crystal, symmetry, functional, result
Al2 O7 Si1 Sr2, P2₁, r2SCAN, Si a-axis RMS displacement at 298 K 0.066 Å; rms displacement of Si along the b axis at 298 K 0.065 Å; rms displacement of Si along c at 298 K 0.065 Å; O a-axis RMS displacement at 298 K 0.081 Å; rms displacement of O along the b axis at 298 K 0.088 Å; rms displacement of O along c at 298 K 0.088 Å
YMgCuP2, P3m1, r2SCAN, "rms displacement of P along c at 298 K 0.091 Å; root mean square atomic displacement (P, ⊥ c, 298 K) 0.076 Å"
Pb2PdCl6, P21/c, r²SCAN+rVV10, Pb a-axis RMS displacement at 298 K 0.140 Å; rms displacement of Pb along the b axis at 298 K 0.151 Å; rms displacement of Pb along c at 298 K 0.145 Å; Pd a-axis RMS displacement at 298 K 0.120 Å; rms displacement of Pd along the b axis at 298 K 0.118 Å; rms displacement of Pd along c at 298 K 0.114 Å
N1 O1 Se2 Tb3, C2/m, r2SCAN, N a-axis RMS displacement at 298 K 0.075 Å; rms displacement of N along the b axis at 298 K 0.076 Å; rms displacement of N along c at 298 K 0.084 Å; Se a-axis RMS displacement at 298 K 0.107 Å; rms displacement of Se along the b axis at 298 K 0.077 Å; rms displacement of Se along c at 298 K 0.088 Å
titanium dioxide(B), C2/m, r2SCAN, Ti a-axis RMS displacement at 298 K 0.063 Å; rms displacement of Ti along the b axis at 298 K 0.063 Å; rms displacement of Ti along c at 298 K 0.064 Å; O a-axis RMS displacement at 298 K 0.082 Å; rms displacement of O along the b axis at 298 K 0.086 Å; rms displacement of O along c at 298 K 0.079 Å
Bi1 Cu1 Se3 Sr1, P2₁/m, r²SCAN+rVV10, Cu a-axis RMS displacement at 298 K 0.151 Å; rms displacement of Cu along the b axis at 298 K 0.140 Å; rms displacement of Cu along c at 298 K 0.138 Å; Se a-axis RMS displacement at 298 K 0.110 Å; rms displacement of Se along the b axis at 298 K 0.097 Å; rms displacement of Se along c at 298 K 0.107 Å
Nb2 Pt1 Ru1 Sn2, I4̄2d, r2SCAN, "rms displacement of Nb along c at 298 K 0.060 Å; root mean square atomic displacement (Nb, ⊥ c, 298 K) 0.061 Å; rms displacement of Ru along c at 298 K 0.060 Å; root mean square atomic displacement (Ru, ⊥ c, 298 K) 0.061 Å; rms displacement of Pt along c at 298 K 0.062 Å; root mean square atomic displacement (Pt, ⊥ c, 298 K) 0.062 Å"
Ba3 Cu3 O12 Sc4, I4/mcm, r2SCAN, "rms displacement of O along c at 298 K 0.090 Å; root mean square atomic displacement (O, ⊥ c, 298 K) 0.090 Å"